Computed values

compound  theory  remark  Allen-Feldman thermal conductivity at 300 K [W/(m K)]  thermal diffusivity at 300 K [mm²/s]
a-AlSiZrOx (Al:Si:Zr = 73:16:11)  r²SCAN+rVV10  a learned potential made the glass; this method failed its lab check; its conductivities tend to be low  1.17  0.507